Relaxed structures from a DFT study of an O vacancy near the interface of SiO2 on the polar faces of Al0.25Ga0.75N

They can include metastable forms and reference structures, such as a clean host or a free molecule. Learned potentials proposed many of the starting structures, and made any amorphous part.

A periodic cell (Al20Ga59H6N75O72Si33, charge +2), relaxed in r2SCAN:
265
Lattice="11.4786 0 0 -0.4415 11.4701 0 0.8757 -0.6175 24.9292" pbc="T T T"
N 8.486 7.151 0.46
N 9.433 4.104 0.628
N 4.624 11.021 0.595
N 1.888 0.256 0.667
N 6.253 4.878 0.741
N 3.294 5.695 0.727
N 0.172 6.397 0.712
N 5.398 7.917 0.663
N 2.314 8.731 0.709
N 10.437 1.071 0.837
N 7.256 1.869 0.844
N 1.07 3.321 0.779
N 10.788 9.505 0.824
N 7.785 10.29 0.849
N 4.144 2.63 0.945
Ga 8.059 5.362 1.247
Ga 3.757 0.792 1.338
Ga 11.174 4.631 1.328
Ga 10.292 7.656 1.253
Ga 7.231 8.474 1.327
Ga 4.134 9.279 1.345
Ga 6.801 0.065 1.371
Al 0.658 1.574 1.387
Ga 9.053 2.349 1.378
Ga 2.811 3.914 1.43
Al 5.033 6.145 1.394
Ga 1.897 6.925 1.424
Al 1.049 9.98 1.391
Al 9.505 10.795 1.42
Ga 5.933 3.135 1.485
N 0.667 1.591 3.246
N 8.061 5.411 3.221
N 10.288 7.685 3.213
N 6.787 0.06 3.301
N 3.726 0.81 3.275
N 9.012 2.359 3.305
N 2.829 3.964 3.345
N 11.194 4.643 3.26
N 5.02 6.192 3.279
N 1.979 6.962 3.339
N 7.17 8.449 3.256
N 4.131 9.196 3.282
N 1.109 9.957 3.251
N 9.466 10.763 3.282
N 5.932 3.174 3.391
Ga 1.961 0.3 3.925
Ga 10.359 1.087 3.925
Ga 1.051 3.388 3.94
Ga 9.415 4.167 3.923
Al 6.343 4.942 3.925
Ga 0.157 6.43 3.922
Ga 8.528 7.183 3.91
Al 5.448 7.95 3.914
Al 2.396 8.726 3.942
Ga 10.779 9.466 3.902
Ga 7.679 10.247 3.928
Ga 7.24 1.848 3.967
Ga 4.147 2.622 3.951
Al 3.287 5.703 3.952
Ga 4.595 11.001 3.96
N 1.952 0.32 5.84
N 10.345 1.088 5.846
N 6.347 4.95 5.81
N 3.255 5.726 5.831
N 8.541 7.22 5.848
N 5.435 8 5.802
N 2.42 8.715 5.839
N 10.787 9.486 5.827
N 7.218 1.817 5.891
N 4.133 2.623 5.876
N 1.01 3.414 5.861
N 9.462 4.186 5.857
N 0.195 6.421 5.866
N 7.644 10.286 5.87
N 4.616 10.989 5.899
Al 1.944 6.953 6.448
Al 6.79 0.069 6.497
Ga 3.716 0.823 6.504
Ga 0.63 1.603 6.5
Ga 9.005 2.374 6.468
Ga 5.92 3.165 6.497
Ga 2.795 3.93 6.473
Al 11.198 4.666 6.472
Ga 8.101 5.436 6.53
Ga 5.034 6.218 6.534
Ga 10.316 7.718 6.492
Ga 7.198 8.483 6.522
Al 4.162 9.231 6.483
Ga 1.069 10.009 6.49
Ga 9.449 10.762 6.47
N 11.199 4.651 8.347
N 1.944 6.942 8.334
N 6.783 0.093 8.381
N 3.687 0.873 8.44
N 0.664 1.566 8.428
N 9 2.372 8.378
N 5.883 3.213 8.44
N 2.821 3.904 8.395
N 10.298 7.757 8.425
N 4.198 9.216 8.383
N 1.084 10.081 8.438
N 9.46 10.757 8.394
N 8.058 5.429 8.472
N 5.079 6.23 8.51
N 7.156 8.466 8.473
Al 4.131 2.666 8.947
Ga 2.396 8.739 8.938
Ga 10.326 1.09 9.002
Ga 7.229 1.896 9.031
Ga 9.436 4.153 9.046
Ga 0.138 6.446 8.971
Ga 7.681 10.269 9.022
Ga 4.581 11.033 9.038
Al 1.971 0.359 9.071
Ga 1.044 3.381 9.066
Al 6.342 4.939 9.147
Ga 3.289 5.67 9.053
Ga 8.537 7.225 9.127
Ga 10.796 9.526 9.106
Al 5.444 7.993 9.173
N 4.094 2.73 10.773
N 10.316 1.115 10.9
N 0.173 6.481 10.889
N 2.379 8.674 10.863
N 7.716 10.283 10.932
N 2.002 0.391 11.01
N 7.272 1.911 10.972
N 1.001 3.31 11.004
N 9.447 4.104 10.954
N 3.221 5.714 11.029
N 4.548 11.026 11.013
N 6.337 4.933 11.097
N 8.559 7.238 11.059
N 10.848 9.577 11.095
Al 1.894 6.945 11.223
N 5.365 8.071 11.16
Ga 6.811 0.11 11.518
Ga 3.817 1.005 11.505
Al 0.565 1.542 11.59
Al 9.031 2.367 11.573
Ga 5.837 3.09 11.567
Ga 11.209 4.672 11.566
Al 3.965 9.336 11.648
Ga 1.203 10.05 11.595
Ga 9.452 10.828 11.57
Ga 2.764 3.887 11.668
Ga 8.176 5.408 11.69
Ga 7.242 8.532 11.704
Ga 4.992 6.203 11.819
Ga 10.351 7.736 11.766
O 5.094 2.033 13.009
O 2.677 9.807 13.067
O 11.722 0.985 13.214
H 2.793 3.788 13.186
O 6.935 -0.107 13.283
O 9.303 2.148 13.267
O 11.38 5.172 13.299
H 10.561 7.864 13.278
O 8.69 5.305 13.413
O 7.578 8.899 13.471
O 4.987 5.96 13.641
O 9.1 11.051 13.736
Si 10.297 1.107 13.981
Si 7.526 10.399 14.037
Si 10.076 5.287 14.231
O 3.32 7.71 14.464
Si 5.215 2.376 14.604
Si 3.013 9.283 14.611
O 6.37 3.536 14.737
Si 4.115 6.361 14.937
O 4.373 10.085 14.89
O 3.727 2.764 15.118
O 10.091 6.603 15.227
O 10.132 4.049 15.264
O 2.95 5.266 15.276
O 5.686 1.108 15.457
O 10.591 1.488 15.524
O 6.927 10.488 15.55
O 1.121 3.255 15.717
O 1.838 9.431 15.708
Si 5.391 11.01 15.748
Si 2.663 3.76 15.819
O 7.724 5.711 15.928
Si 11.028 2.983 16.047
Si 7.085 4.19 16.049
O 4.958 6.659 16.335
Si 8.955 6.749 16.349
O 8.08 3.117 16.742
O 8.736 8.355 16.667
O 10.957 9.822 16.653
O 5.855 4.346 17.107
Si 0.942 9.222 17.05
O 4.864 10.817 17.246
O 2.975 3.732 17.392
Si 9.541 9.55 17.429
O 10.555 3.086 17.614
O 0.777 7.685 17.632
Si 5.478 5.818 17.658
O 8.535 10.799 17.692
O 9.401 6.217 17.818
Si 8.987 3.036 18.089
O 1.713 10.004 18.277
O 6.796 6.327 18.51
Si 3.019 4.607 18.72
O 4.257 5.656 18.709
Si 5.254 -0.263 18.788
O 8.737 1.661 18.886
O 1.654 5.457 18.904
Si 8.301 5.826 18.944
O 10.14 9.272 18.937
Si 8.36 0.107 18.995
O 4.307 1.04 19.093
O 8.486 4.219 19.108
Si 1.13 6.967 19.069
O 6.775 -0.024 19.241
Si 2.588 9.449 19.545
O 4.128 9.902 19.487
O 2.349 7.863 19.692
O 3.193 3.488 19.869
Si 3.619 1.988 20.218
O 11.398 6.881 20.169
O 8.726 6.601 20.306
O 8.604 10.902 20.314
Si 9.953 10.036 20.356
O 11.538 -0.346 20.829
O 2.253 1.254 20.775
O 2.014 10.09 20.931
Si 10.058 7.184 21.009
Si 1.577 -0.102 21.265
O 4.706 2.168 21.402
O 9.954 8.769 21.35
O 5.804 -0.168 22.135
O 10.042 6.514 22.534
Si 5.323 1.285 22.572
O 1.608 -0.033 23.007
O 5.934 8.631 23.079
O 10.516 1.923 23.249
O 11.471 4.372 23.23
O 5.432 4.535 23.215
O 8.816 4.019 23.338
O 2.743 4.652 23.341
O 1.789 7.327 23.309
O 7.336 6.241 23.382
O 6.42 2.072 23.459
O 3.164 9.608 23.454
Ga 5.98 10.371 23.532
O 8.172 -0.584 23.575
O 4.004 0.858 23.556
O 4.4 6.839 23.609
O 8.539 8.308 23.574
O 10.292 10.235 23.611
Si 10.277 3.446 23.741
Ga 7.037 3.825 23.731
Ga 1.206 5.594 23.691
Si 8.913 6.74 23.661
Ga 11.294 0.451 23.841
Si 6.13 7.278 23.838
Si 3.029 -0.376 23.869
Si 4.142 5.111 23.888
Si 3.085 8.028 23.896
Si 8.806 9.814 24.019
H 2.017 2.792 24.689
H 11.617 8.954 24.731
H 8.06 1.228 24.751
H 5.129 2.059 24.864

A periodic cell (Al20Ga59H6N75O72Si33, charge +1, net moment 1 μB), relaxed in r2SCAN:
265
Lattice="11.4786 0 0 -0.4415 11.4701 0 0.8757 -0.6175 24.9292" pbc="T T T"
N 8.453 7.173 0.47
N 9.393 4.118 0.643
N 4.602 11.017 0.596
N 6.219 4.89 0.73
N 3.259 5.705 0.723
N 0.132 6.39 0.721
N 5.363 7.922 0.652
N 2.272 8.731 0.72
N 1.893 0.237 0.761
N 7.222 1.881 0.839
N 1.044 3.317 0.791
N 10.764 9.512 0.835
N 7.757 10.301 0.848
N 10.405 1.079 0.857
N 4.134 2.649 0.959
Ga 8.025 5.375 1.235
Ga 10.264 7.667 1.248
Ga 3.728 0.797 1.318
Ga 11.142 4.622 1.328
Ga 7.195 8.495 1.316
Ga 4.096 9.286 1.331
Ga 6.771 0.07 1.354
Al 0.632 1.555 1.387
Ga 9.033 2.341 1.357
Ga 2.784 3.918 1.421
Al 5 6.154 1.381
Ga 1.86 6.928 1.419
Al 1.024 9.986 1.417
Al 9.48 10.815 1.403
Ga 5.914 3.15 1.482
N 8.03 5.42 3.219
N 10.262 7.688 3.216
N 6.762 0.067 3.296
N 3.71 0.819 3.281
N 0.644 1.596 3.26
N 8.982 2.365 3.304
N 2.804 3.968 3.346
N 11.168 4.645 3.266
N 4.993 6.198 3.274
N 1.951 6.962 3.341
N 7.14 8.456 3.253
N 4.102 9.199 3.281
N 1.081 9.951 3.279
N 9.439 10.764 3.281
N 5.911 3.183 3.393
Ga 1.944 0.305 3.916
Ga 10.333 1.092 3.908
Ga 4.124 2.624 3.941
Ga 1.028 3.388 3.934
Ga 9.385 4.169 3.91
Al 6.316 4.95 3.918
Al 3.261 5.705 3.945
Ga 0.13 6.432 3.914
Ga 8.5 7.19 3.897
Al 5.42 7.957 3.904
Al 2.372 8.726 3.941
Ga 10.75 9.471 3.898
Ga 7.654 10.256 3.913
Ga 4.571 11.007 3.949
Ga 7.216 1.853 3.957
N 1.934 0.322 5.842
N 10.322 1.092 5.841
N 6.322 4.955 5.808
N 3.234 5.728 5.83
N 8.516 7.224 5.843
N 5.411 8.003 5.798
N 2.4 8.715 5.843
N 10.763 9.49 5.828
N 7.193 1.82 5.889
N 4.113 2.627 5.876
N 0.99 3.418 5.863
N 9.438 4.191 5.853
N 0.173 6.424 5.867
N 7.62 10.291 5.865
N 4.595 10.991 5.898
Al 1.923 6.955 6.443
Al 6.766 0.072 6.488
Ga 3.697 0.826 6.497
Ga 0.609 1.605 6.487
Ga 8.983 2.377 6.453
Ga 5.898 3.168 6.489
Ga 2.776 3.93 6.466
Al 11.177 4.667 6.46
Ga 8.078 5.439 6.518
Ga 5.012 6.222 6.526
Ga 10.292 7.721 6.478
Ga 7.175 8.489 6.508
Al 4.139 9.236 6.476
Ga 1.047 10.011 6.479
Ga 9.425 10.767 6.457
N 11.182 4.651 8.339
N 1.928 6.946 8.335
N 6.761 0.096 8.379
N 3.671 0.875 8.442
N 0.647 1.567 8.422
N 8.98 2.373 8.369
N 5.864 3.216 8.438
N 2.807 3.904 8.395
N 10.276 7.76 8.414
N 4.176 9.22 8.381
N 1.066 10.081 8.434
N 9.44 10.759 8.386
N 8.037 5.429 8.466
N 5.06 6.233 8.509
N 7.134 8.47 8.464
Al 4.116 2.666 8.949
Ga 2.378 8.744 8.939
Ga 10.307 1.092 8.986
Ga 7.211 1.899 9.024
Ga 9.417 4.153 9.03
Ga 3.271 5.671 9.048
Ga 0.116 6.449 8.952
Ga 7.662 10.272 9.009
Ga 4.562 11.032 9.037
Al 1.954 0.357 9.059
Ga 1.029 3.381 9.053
Al 6.323 4.939 9.141
Ga 8.515 7.228 9.11
Ga 10.775 9.527 9.092
Al 5.423 7.999 9.164
N 4.086 2.725 10.783
N 10.303 1.116 10.885
N 9.434 4.101 10.94
N 0.152 6.486 10.868
N 2.361 8.678 10.874
N 7.699 10.287 10.92
N 1.989 0.384 11.003
N 7.26 1.912 10.967
N 0.993 3.309 10.995
N 3.203 5.716 11.029
N 8.539 7.24 11.042
N 4.532 11.02 11.021
N 6.319 4.931 11.097
N 5.346 8.079 11.147
N 10.828 9.577 11.084
Al 1.871 6.945 11.21
Ga 6.796 0.111 11.514
Ga 3.8 0.996 11.495
Ga 11.198 4.674 11.538
Al 0.552 1.539 11.569
Al 9.022 2.365 11.563
Ga 5.828 3.085 11.578
Ga 1.18 10.046 11.593
Ga 9.436 10.83 11.556
Ga 2.752 3.887 11.669
Ga 8.162 5.41 11.669
Ga 7.224 8.534 11.684
Al 3.945 9.333 11.675
Ga 4.978 6.217 11.803
Ga 10.329 7.736 11.751
O 5.116 2.023 13.032
O 2.687 9.757 13.12
O 11.722 0.964 13.188
H 2.803 3.777 13.186
O 6.94 -0.094 13.279
O 9.306 2.135 13.255
O 11.402 5.197 13.261
H 10.54 7.864 13.262
O 8.705 5.317 13.382
O 7.566 8.901 13.446
O 4.996 6.084 13.628
O 9.102 11.044 13.721
Si 10.305 1.096 13.966
Si 7.525 10.398 14.02
Si 10.095 5.29 14.191
Si 5.258 2.337 14.633
O 3.314 7.755 14.684
Si 3.002 9.33 14.712
O 6.435 3.474 14.768
Si 4.172 6.4 14.977
O 4.365 10.139 14.955
O 3.787 2.763 15.151
O 10.165 4.022 15.185
O 3.024 5.274 15.25
O 10.103 6.589 15.199
O 5.712 1.089 15.53
O 10.641 1.49 15.497
O 6.953 10.475 15.537
O 1.187 3.265 15.603
Si 2.713 3.781 15.798
O 1.839 9.591 15.811
Si 5.431 10.99 15.822
O 7.781 5.594 15.928
Si 11.107 2.996 15.968
Si 7.161 4.079 16.094
O 5.098 6.596 16.332
Si 8.951 6.692 16.312
O 10.819 9.603 16.546
O 8.555 8.266 16.563
O 8.183 3.018 16.772
Si 0.864 9.487 17.12
O 5.949 4.266 17.166
Si 9.409 9.414 17.343
O 5.015 10.725 17.345
O 2.947 3.8 17.38
O 10.709 3.168 17.539
O 8.559 10.773 17.632
Si 5.608 5.769 17.667
O 9.491 6.224 17.771
O 1.03 8.089 17.999
Si 9.171 3.017 18.073
O 1.102 10.794 18.078
O 6.927 6.27 18.524
Si 3.092 4.668 18.711
O 4.367 5.673 18.692
O 9.887 8.986 18.845
Si 5.473 -0.225 18.864
O 9.127 1.628 18.878
O 1.779 5.604 18.902
Si 8.45 5.795 18.938
Si 8.522 0.146 18.954
O 4.447 1.024 19.066
O 8.642 4.187 19.08
O 6.947 0.309 19.158
Si 1.377 7.118 19.29
Si 3.17 9.277 19.552
Si 1.565 -0.246 19.657
O 4.663 9.905 19.747
O 3.325 3.53 19.823
O 2.026 1.278 19.938
Si 3.515 1.943 20.043
O 2.694 7.78 20.032
Si 9.919 9.893 20.198
O 8.92 6.509 20.31
O 11.609 6.951 20.34
O 8.6 10.808 20.265
O 11.147 10.936 20.282
O 2.187 10.266 20.412
Si 10.183 7.174 21.067
O 9.988 8.758 21.33
O 4.252 1.949 21.483
O 5.808 -0.139 22.095
Si 5.186 1.249 22.568
O 10.091 6.538 22.602
O 5.912 8.643 23.065
O 1.601 0.183 23.248
O 11.446 4.317 23.234
O 5.417 4.647 23.203
O 10.382 1.885 23.332
O 6.286 2.155 23.342
O 8.776 4.04 23.345
O 2.711 4.663 23.339
O 1.719 7.31 23.336
O 7.333 6.28 23.37
O 3.046 9.611 23.451
Ga 5.934 10.392 23.51
O 8.125 -0.563 23.592
O 4.341 6.878 23.61
O 8.535 8.342 23.558
O 10.267 10.267 23.619
O 4.106 0.737 23.737
Ga 6.988 3.843 23.704
Ga 1.153 5.572 23.694
Si 8.903 6.781 23.671
Ga 11.374 0.468 23.799
Si 10.223 3.425 23.752
Si 6.094 7.287 23.821
Si 2.93 -0.352 23.919
Si 4.1 5.152 23.881
Si 3.005 8.046 23.902
Si 8.787 9.853 24.01
H 8.053 1.229 24.744
H 1.978 2.756 24.698
H 11.603 8.975 24.741
H 5.105 2.067 24.874

A periodic cell (Al20Ga59H6N75O72Si33, charge +1, net moment 1 μB), relaxed in r2SCAN:
265
Lattice="11.4786 0 0 -0.4415 11.4701 0 0.8757 -0.6175 24.9292" pbc="T T T"
N 8.466 7.172 0.468
N 4.612 11.022 0.616
N 9.404 4.122 0.653
N 6.23 4.886 0.737
N 3.272 5.701 0.734
N 0.147 6.398 0.725
N 5.378 7.921 0.67
N 2.29 8.729 0.725
N 1.906 0.257 0.787
N 7.232 1.881 0.849
N 1.051 3.322 0.802
N 10.777 9.52 0.838
N 10.407 1.083 0.872
N 7.767 10.302 0.852
N 4.144 2.648 0.968
Ga 8.034 5.378 1.241
Ga 3.739 0.8 1.343
Ga 11.152 4.63 1.334
Ga 10.275 7.672 1.25
Ga 7.21 8.494 1.322
Ga 4.109 9.285 1.345
Ga 6.785 0.071 1.368
Al 0.635 1.564 1.402
Ga 9.04 2.347 1.37
Ga 2.793 3.917 1.431
Al 5.012 6.151 1.392
Ga 1.875 6.93 1.426
Al 1.041 9.991 1.418
Al 9.489 10.817 1.413
Ga 5.924 3.15 1.492
N 8.039 5.422 3.226
N 10.272 7.691 3.22
N 6.772 0.068 3.308
N 3.721 0.82 3.299
N 0.649 1.599 3.273
N 8.989 2.368 3.316
N 11.177 4.649 3.272
N 5.002 6.198 3.283
N 1.962 6.963 3.348
N 7.151 8.457 3.26
N 4.113 9.2 3.292
N 1.092 9.952 3.282
N 9.448 10.764 3.289
N 5.919 3.183 3.403
N 2.813 3.968 3.355
Ga 1.951 0.306 3.924
Ga 10.34 1.093 3.918
Ga 1.035 3.391 3.943
Ga 9.394 4.172 3.918
Al 6.326 4.951 3.926
Ga 0.14 6.435 3.92
Ga 8.51 7.192 3.904
Al 5.431 7.957 3.911
Al 2.381 8.727 3.949
Ga 10.761 9.472 3.904
Ga 7.664 10.255 3.924
Ga 7.225 1.854 3.968
Ga 4.133 2.627 3.954
Al 3.27 5.706 3.952
Ga 4.582 11.007 3.961
N 1.941 0.322 5.849
N 10.328 1.091 5.85
N 6.331 4.955 5.816
N 3.241 5.729 5.837
N 8.525 7.225 5.85
N 5.42 8.003 5.806
N 10.772 9.49 5.834
N 7.2 1.82 5.898
N 4.121 2.628 5.886
N 0.997 3.418 5.87
N 9.446 4.191 5.861
N 0.18 6.425 5.872
N 2.408 8.716 5.85
N 7.628 10.29 5.874
N 4.603 10.991 5.908
Al 1.93 6.956 6.449
Al 6.774 0.072 6.498
Ga 3.704 0.825 6.504
Ga 0.616 1.604 6.493
Ga 8.99 2.377 6.461
Ga 5.906 3.168 6.497
Ga 2.782 3.932 6.472
Al 11.184 4.669 6.467
Ga 8.086 5.44 6.526
Ga 5.02 6.222 6.532
Ga 10.3 7.722 6.487
Ga 7.183 8.488 6.517
Al 4.147 9.235 6.484
Ga 1.055 10.011 6.487
Ga 9.434 10.766 6.466
N 11.187 4.651 8.345
N 1.933 6.944 8.339
N 6.768 0.095 8.387
N 3.677 0.874 8.448
N 0.653 1.565 8.427
N 8.987 2.372 8.376
N 5.871 3.216 8.445
N 2.812 3.904 8.399
N 10.283 7.759 8.422
N 4.184 9.219 8.388
N 1.072 10.08 8.44
N 9.447 10.757 8.394
N 8.043 5.43 8.473
N 5.066 6.232 8.514
N 7.141 8.469 8.472
Ga 2.384 8.743 8.942
Ga 10.314 1.09 8.994
Ga 7.217 1.898 9.03
Al 4.121 2.666 8.95
Ga 9.423 4.151 9.035
Ga 0.123 6.448 8.96
Ga 7.668 10.271 9.017
Ga 4.568 11.032 9.044
Al 1.96 0.356 9.068
Ga 1.035 3.378 9.055
Al 6.328 4.94 9.147
Ga 3.276 5.67 9.052
Ga 8.522 7.227 9.119
Ga 10.784 9.527 9.101
Al 5.429 7.997 9.17
N 4.088 2.726 10.78
N 10.307 1.113 10.893
N 9.438 4.097 10.944
N 0.157 6.482 10.877
N 2.366 8.675 10.872
N 7.703 10.285 10.928
N 1.994 0.384 11.008
N 7.263 1.912 10.973
N 0.997 3.305 10.995
N 3.207 5.714 11.032
N 4.537 11.021 11.03
N 6.323 4.932 11.103
N 8.543 7.238 11.052
N 10.836 9.574 11.093
Al 1.877 6.944 11.215
N 5.35 8.077 11.154
Ga 6.802 0.111 11.522
Ga 3.804 1.001 11.508
Ga 11.203 4.668 11.539
Al 0.558 1.536 11.576
Al 9.026 2.362 11.57
Ga 5.828 3.084 11.575
Ga 1.187 10.047 11.612
Ga 9.442 10.826 11.561
Ga 2.754 3.885 11.668
Ga 8.168 5.406 11.674
Ga 7.227 8.534 11.694
Al 3.947 9.333 11.665
Ga 4.979 6.214 11.81
Ga 10.335 7.735 11.757
O 5.091 2.012 13.022
O 2.623 9.781 13.101
O 11.728 0.964 13.196
H 2.799 3.773 13.185
O 6.97 -0.068 13.287
O 9.311 2.129 13.261
O 11.412 5.162 13.269
H 10.547 7.856 13.269
O 8.715 5.295 13.385
O 7.559 8.906 13.456
O 4.981 6.065 13.636
O 9.114 11.034 13.739
Si 10.309 1.089 13.973
Si 7.53 10.403 14.033
Si 10.105 5.266 14.195
Si 5.228 2.347 14.62
O 3.28 7.753 14.609
O 6.391 3.502 14.736
Si 2.997 9.334 14.671
O 4.389 10.127 14.816
Si 4.127 6.402 14.961
O 3.754 2.767 15.138
O 10.157 4.014 15.207
O 2.978 5.277 15.238
O 10.124 6.571 15.192
O 5.687 1.094 15.506
O 10.631 1.473 15.508
O 6.93 10.481 15.544
O 1.16 3.254 15.655
Si 2.687 3.784 15.801
O 1.91 9.604 15.837
Si 5.392 10.985 15.757
O 7.753 5.65 15.889
Si 11.076 2.977 16.001
Si 7.122 4.136 16.048
O 5.02 6.634 16.335
Si 8.956 6.716 16.282
O 8.649 8.317 16.495
O 10.92 9.721 16.62
O 8.133 3.065 16.72
O 5.913 4.317 17.123
Si 0.956 9.439 17.156
O 4.852 10.685 17.233
Si 9.475 9.449 17.325
O 2.96 3.808 17.375
O 10.631 3.118 17.565
O 8.613 10.8 17.595
Si 5.556 5.803 17.657
O 9.446 6.242 17.756
O 1.02 7.962 17.875
Si 9.071 3.022 18.053
O 1.41 10.548 18.269
O 6.881 6.318 18.496
Si 3.076 4.651 18.723
O 4.344 5.667 18.714
Si 5.354 -0.318 18.765
O 9.877 8.971 18.83
Si 8.463 0.104 18.912
O 8.903 1.644 18.855
O 1.758 5.569 18.933
Si 8.395 5.819 18.913
O 4.467 1.021 19.023
O 6.88 0.04 19.08
O 8.563 4.209 19.05
Si 1.329 7.097 19.233
O 4.418 9.833 19.572
Si 1.679 -0.374 19.801
O 3.298 3.49 19.814
O 2.593 7.827 19.938
O 2.092 1.178 19.988
Si 3.547 1.913 20.032
Si 9.918 9.888 20.176
O 8.626 10.84 20.231
O 11.188 10.875 20.25
O 8.864 6.517 20.294
O 11.549 6.958 20.279
Si 3.337 9.133 20.553
O 2.18 10.251 20.817
Si 10.14 7.175 21.038
O 9.945 8.757 21.317
O 4.328 1.95 21.448
O 5.778 -0.188 22.105
Si 5.209 1.235 22.564
O 10.07 6.532 22.572
O 5.918 8.648 23.096
O 11.452 4.335 23.246
O 5.419 4.598 23.213
O 1.6 0.228 23.293
O 10.384 1.897 23.338
O 6.332 2.115 23.336
O 2.723 4.664 23.347
O 1.749 7.316 23.328
O 8.785 4.053 23.357
O 7.329 6.277 23.378
O 3.043 9.64 23.517
Ga 5.941 10.394 23.544
O 8.132 -0.565 23.594
O 4.37 6.862 23.624
O 8.542 8.338 23.568
O 10.273 10.272 23.618
O 4.106 0.769 23.73
Ga 7 3.818 23.712
Ga 1.173 5.58 23.7
Si 8.905 6.772 23.666
Ga 11.365 0.478 23.818
Si 10.233 3.436 23.762
Si 6.104 7.287 23.843
Si 2.932 -0.316 23.948
Si 4.117 5.138 23.892
Si 3.034 8.055 23.901
Si 8.795 9.851 24.012
H 1.985 2.755 24.709
H 11.614 8.985 24.744
H 8.062 1.229 24.755
H 5.105 2.055 24.882
